First-principles data

Calculations on the point defect Li_B in c-BP with DD-RSH-CAM yield a shortest Li–B bond length, q = +1 of 2.12 Å, a displacement of Li from the lattice site in charge state +1 of 1.64 Å, a shortest Li–P bond length, q = 0 of 2.08 Å and a displacement of Li from the lattice site in charge state 0 of 0.03 Å.